Zn adatom on free-standing 1H-WS2 monolayer with a W monovacancy (where it lands, in a periodic sheet of 80 atoms) was studied in HSE06+rVV10 on r2SCAN+rVV10 geometries, where its E_HOMO vs. vacuum level on the side with the atom equals -5.85 eV and its LUMO level, with the atom-side vacuum level as zero equals -5.12 eV.

Within rev-vdW-DF2 + harmonic transition-state theory, near-surface outward diffusion of atomic Cl in the Si-terminated NiSi2(111) slab (2.0 Cl atoms/nm², from its most stable site 2.58 to 5.16 Å deep to that up to 2.58 Å deep) (remark: not checked against measurements; a whole plane shifted sideways, so it may depend on the slab's size) is found to have a log₁₀ rate constant (s⁻¹) at 200 °C of 9.6, a log₁₀ rate constant (s⁻¹) at 300 °C of 10.1 and a log₁₀ rate constant (s⁻¹) at 400 °C of 10.6.

Within binary-encounter-Bethe (BEB) theory on Hartree-Fock orbitals with an ωB97M-V threshold, gaseous TaCl2(NMe2) (name: dichloro(dimethylamido)tantalum) (remark: not checked against measurements; Hartree-Fock's electronic state may differ from DFT's; a ground state's spin is unsure; spin-contaminated) is found to have a total ionisation cross section σ_ion for 50 eV electrons of 17.9 Å², a total ionisation cross section σ_ion for 70 eV electrons of 18.7 Å², a total ionisation cross section σ_ion for 100 eV electrons of 18.0 Å², a total ionisation cross section σ_ion for 200 eV electrons of 14.1 Å², a total ionisation cross section σ_ion for 500 eV electrons of 8.22 Å² and a total ionisation cross section σ_ion for 1000 eV electrons of 4.96 Å².

Within PBE0-D3(BJ)//ωB97X-D3(BJ), the gas-phase dissociative ionization e⁻ + SiFCl → SiCl⁺ + F + 2 e⁻ (remark: not checked against measurements) is found to have a thermodynamic threshold (T = 0 K) of 13.57 eV.